Computed values

Formula, Symmetry, System, Method, Average outward relaxation of the first-neighbor shell around the defect [Å], Largest displacement of a host atom [Å]
LaAlGe, P63/mmc, "neutral Al-on-Ge antisite, 48-atom cell", r²SCAN, 0.006, 0.059